* gallium phosphide, Rh on the Ga site: DFT-HSE06 zero-phonon line energy E_ZPL for capture of a hole by the defect with charge -1 1.23 eV, reorganization energy for hole capture by the q = -1 defect 0.23 eV, mean phonon energy E_ph for capture of a hole by the -1 charge state 30 meV, lower limit of the Huang-Rhys parameter for hole capture at q = -1 7.6, classical hole capture barrier (q = -1) 1.11 eV, emission peak energy for radiative hole capture in charge state -1 1.00 eV